Calculated properties

compound; symmetry; system; functional; remark; result
reaction Co(PF₂)* → Co* + PF₂* on Al/Co-terminated CoAl(110); -; -; harmonic transition-state theory on optB88-vdW//rev-vdW-DF2; the same calculation in rev-vdW-DF2 missed its lab check on barriers; "base-10 logarithm of the forward reaction rate constant in s⁻¹ at 200 °C 11.3; base-10 logarithm of the forward reaction rate constant in s⁻¹ at 300 °C 11.5; base-10 logarithm of the forward reaction rate constant in s⁻¹ at 400 °C 11.7"
wurtzite GaN co-doped with Mg (16.7% of cation sites) and Zr (16.7% of cation sites); -; (0001) film at 0% biaxial strain, one quasi-random Ga32Mg8Zr8N48 cell; LDA; not checked against measurements; "a-axis lattice constant 3.260 angstrom; c-axis lattice constant 5.166 angstrom"
organosilicate glass (SiCOH) in porous form (methyl:Si = 2:3, cell formula Si₂₇C₁₈O₄₅H₅₄); -; reaction Si-CH3 + NH3 → Si-NH2 + CH4 of one molecule with one Si-CH3 bond, at one 1.84 Å bond picked as typical, with the attacked Si bonded to 3 O and 1 C, and the leaving C to 3 H and 1 Si at angles of 109°, 111° and 112° to the bond; r2SCAN+rVV10; "not checked against measurements; the glass is a bond-switching model"; reactant complex energy with respect to the isolated molecule and the empty glass -0.39 eV
(101)-oriented alpha-cristobalite SiO₂ with 4.9 Q3 Si-OH surface sites per nm²; -; "band of the C-C stretch of CH3 bonded to C (mixed with the rock of CH3 bonded to C; 2 modes per cell) at the reacting site after the step O-H* + Mo(NtBu)2(NMe2)2 → O-Mo(NtBu)2(NMe2)* + HNMe2, 1.6 nm² cell"; r2SCAN+rVV10; the product may have lower forms; "mean internuclear distance r of the bonds taking part in the stretch 1.532 angstrom; k_∥ (Cartesian, interatomic, along the bond) 16.0 eV/Å²; weight of the assigned motion in the band 50 %"
otherwise H-covered Ge(110); -; reaction AsH3(g) → AsH2* + H* (dissociative adsorption) at two bonded surface atoms (bare Ge and bare Ge), 1.36 nm² cell; transition-state theory on RPBE//r2SCAN+rVV10; r2SCAN+rVV10 missed its lab check on barriers; "log10 of the rate in s⁻¹ per unoccupied site for gas-phase reactant at 1 Torr crossing the barrier at 300 °C -4.0; log10 of the rate in s⁻¹ per unoccupied site for gas-phase reactant at 1 Torr crossing the barrier at 400 °C -3.0; log10 of the rate in s⁻¹ per unoccupied site for gas-phase reactant at 1 Torr crossing the barrier at 500 °C -2.3"
amorphous InGaZnO₄ cooled from the melt at 270 K/ps; -; "O atom (bonded to 2 In and 1 Ga; 2.80 Å from the defect) at an O vacancy holding one H (charge +1; as H on metal; the missing O was bonded to 2 In and 1 Ga; nearest metals Ga at 1.9 Å, In at 2.1 Å, In at 2.5 Å, Ga at 3.5 Å and In at 3.5 Å)"; r2SCAN; "such values missed their lab check; a learned potential made the glass"; "¹⁷O quadrupole coupling constant (C_Q) 2.85 MHz; asymmetry parameter of the nuclear quadrupole interaction 0.72"
silicon; -; Si self-interstitial, charge -1, spin 1/2, about C2v symmetry, nucleus: Si with 5 Si at 2.35 to 2.46 Å, 2.46 Å from the atom with the most spin, mean of 2 alike; DD-PBE0 on HSE06 geometries; "probably depends on the cell's size; sensitive to the k-mesh; the isotropic part lacks core polarization"; "isotropic hyperfine constant a(²⁹Si) 16.1 MHz; A_dip(²⁹Si) (A∥ = A_iso + 2A_dip) 0.50 MHz"
In-Zn-O in the amorphous phase (In:Zn at. ratio 1:1); -; "Zn atom (neighbours O at 1.97, 1.98, 2.04, 2.06 and 2.15 Å; nearest metal Zn at 2.81 Å; 3.72 Å from the defect) at interstitial H (charge 0; as H on metal; nearest metals Zn at 1.8 Å, Zn at 1.8 Å, In at 3.6 Å, In at 3.6 Å and Zn at 3.6 Å)"; LAK on r2SCAN geometries; "a learned potential made the glass; this form is never the stable one in HSE06"; "N_s↑ − N_s↓ in the atom's PAW sphere -0.001 electrons; atomic p spin population (PAW sphere) 0.000 electrons; d-orbital spin population in the atom's PAW sphere 0.005 electrons"
Ti(CH3)2Cp2 adsorbed on Si-terminated C49-TiSi2(021) (axes a < c < b); -; -; optB88-vdW//rev-vdW-DF2; the same calculation in rev-vdW-DF2 missed its lab check; "adsorption energy (negative values indicate binding) -1.31 eV; reaction energy of formation from solid titanium, gaseous CH₄ and gaseous H₂ 9.97 eV"
S at the coincidence interface of Cu(111) with bcc Ta(110); -; one solute atom per 0.78 nm², matched at 14:10 surface cells, rotated by 10.2°, Ta strained by 3.1% and -2.7%; r2SCAN; "not checked against measurements; an idealized interface, with no sites tried inside the Ta"; segregation energy at the most stable site, relative to a substitutional site in bulk Cu (negative = favorable segregation) -1.47 eV
oxygen-deficient ferroelectric o-phase HfO₂ (Pca2_1), uncompensated, O-site vacancy fraction 4.69%; -; stress-free, Hf32O61 cell, uniform polarization reversal through the tetragonal structure; r2SCAN+rVV10; not checked against measurements; "energy barrier for polarization reversal 78.7 meV per formula unit; end-point energy difference of the switching path (final minus initial) at fixed dopant arrangement 0.0 meV per formula unit; half of the polarisation reversal 2P_s along the c-axis 56.0 μC/cm2"
clean (0001) surface of cobalt; -; "Cl atom (bonded to 3 Co of the surface; one of 2 alike) of reacted BCl3 (split into BCl (on Co) and 2 × Cl (on Co)), coverage 1.19 per nm²"; RPBE ΔSCF on r2SCAN+rVV10 geometries; "its lab check passed, but had no case like this; other products may be lower"; binding energy of the Cl 2p3/2 photoemission line (zero at the Fermi level, calibrated using one measured line) 198.67 eV
gaseous MnO2Cl; -; name: chlorodioxomanganese; B2GP-PLYP-D3(BJ)//ωB97X-D3(BJ); "not checked against measurements; the double hybrid and the other functionals disagree; a ground state's spin is unsure; spin-contaminated"; "vertical ionization energy 12.61 eV; adiabatic ionization potential 12.33 eV; EA_ad 1.99 eV"
Co(EtCp) adsorbed on Si-terminated CoSi2(111); -; -; optB88-vdW//rev-vdW-DF2; the same calculation in rev-vdW-DF2 missed its lab check; reaction energy of formation from solid cobalt, gaseous CH₄ and gaseous H₂ 5.07 eV
otherwise uncovered (110) surface of AlAs; -; reaction Ga(CH3)2* → GaCH3* + CH3(g) (desorption of a radical) at a surface As atom, 1.36 nm² cell; RPBE//r2SCAN+rVV10; "not checked against measurements; includes a rearrangement of the surface"; desorption energy, ΔE_des 2.06 eV
amorphous IrSi (a-IrSi); -; melt-quenched; PBEsol; a learned potential made the glass; "density 12.5 g/cc; volume change from the Pnma crystal with as many atoms (uncertain by 0.5 points or more) 4.0 %"
reaction of AlF₃ with H₂O₂ to form Al(OOH)F₂ and HF in the gas phase; -; -; ωB97M-V//ωB97X-D3(BJ); "this method missed its lab check on activation energies; the saddle lies below the separated products"; enthalpy of activation at 298 K (singlet pathway, from separated reactants) -5.9 kJ mol⁻¹
AlCl₃ adsorbed on the (0001) face of β-Si₃N₄ carrying 6.0 × 10¹⁴ cm⁻² NH₂ and 6.0 × 10¹⁴ cm⁻² NH; -; coverage 0.67 per nm², intact; rev-vdW-DF2//r2SCAN+rVV10; not checked against measurements; adsorption energy per half Al₂Cl₆ molecule consumed, free Al₂Cl₆ as reference -1.55 eV
an isolated pair of neutral He atoms; -; lowest electronic state found, relative to the separate atoms; scalar-relativistic r2SCAN; this method missed its lab check on noble gases' repulsion below 80 eV; "energy relative to the separated atoms at R = 0.05 Å 923.8 eV; energy relative to the separated atoms at R = 0.07 Å 603.4 eV; energy relative to the separated atoms at R = 0.1 Å 370.7 eV; energy relative to the separated atoms at R = 0.125 Å 267.4 eV; energy relative to the separated atoms at R = 0.15 Å 202.1 eV; energy relative to the separated atoms at R = 0.2 Å 127.4 eV"
bilayer of a-HfO₂ on top of a-SiO₂; -; "Si atom (bonded to 4 O at 1.58 to 1.71 Å; 2.3 Å from the defect's centre; 0.9 Å into the amorphous SiO2 from the interface) at interstitial H (charge +1; 1.7 Å into the amorphous SiO2 from the interface) in a stack"; r2SCAN ΔSCF on HSE06 geometries; "atoms' shifts narrowly missed their lab check; one small model of the interface; the frozen core made Si's shifts 12% too large in test molecules"; change in the same atom's Si 2p binding energy on introducing the defect 1.05 eV
(100) surface of fcc rhodium covered by an ordered oxygen overlayer of one atom per primitive surface cell; -; primitive surface cell; LAK + Boltzmann transport; "the same calculation in r2SCAN missed its lab check; the layer's order was imposed; the layer has no moiré or disorder to scatter from"; "complement of the specularity parameter, 1 - p (0 for specular scattering) 0.414; slope of film resistivity versus inverse thickness per surface, thick-film limit 2.73 μΩ cm nm"
a single Mo adatom on one layer of pseudomorphic Mo on Ru(0001); -; -; r2SCAN+rVV10; "not checked against measurements; the added element's arrangement is assumed"; hopping diffusion barrier E_hop along the lowest-barrier direction 0.306 eV
Cd₃Au; P6₃cm; r2SCAN structure; r2SCAN with spin–orbit coupling + Boltzmann transport with a constant mean free path; the same calculation in r2SCAN missed its lab check; "ordinary low-field Hall coefficient R_H for B ∥ a at 295 K (negative for electrons) 2.54 ×10⁻¹⁰ m³/C; normal Hall coefficient at 295 K in a weak magnetic field parallel to c (negative for n-type conduction) -1.54 ×10⁻¹⁰ m³/C; ordinary R_H at 295 K (low-field limit, directional average, negative if electron-like) 1.18 ×10⁻¹⁰ m³/C"
tetragonal (P42/nmc) ZrO2 with Ca on 3.12% of the cation sites and Ta on 6.25% of the cation sites; -; stress-free, one quasi-random Zr29Ta2CaO64 cell; r2SCAN; not checked against measurements; "shortest pseudocubic lattice parameter 5.090 angstrom; intermediate pseudocubic lattice parameter 5.098 angstrom; longest pseudocubic lattice constant 5.230 angstrom"